DFT results

With DFT (r2SCAN), we obtain for manganese impurity at the CSL Σ5 (210)[001] symmetric tilt boundary in fcc copper (area per solute atom of 0.86 nm²) (remark: this method missed its lab check) an E_seg at the most favorable segregation site, relative to a substitutional site in bulk Cu (negative if bound) of -0.30 eV.